Computed values

formula & case & theory & remark & electric quadrupole coupling constant C_Q of the O-17 nucleus [MHz] \\
\hline
amorphous InGaZnO4 & O atom (bonded to 2 Ga and 1 Zn; 2.48 Å from the defect) at an O vacancy (charge +2; the missing O was bonded to 2 Ga and 1 Zn; nearest metals Ga at 1.6 Å, Zn at 1.9 Å, Zn at 2.5 Å, Ga at 2.8 Å and Zn at 3.1 Å) & LAK on r²SCAN geometries & such values missed their lab check; a learned potential made the glass; includes a lasting rearrangement of the glass & 3.90 \\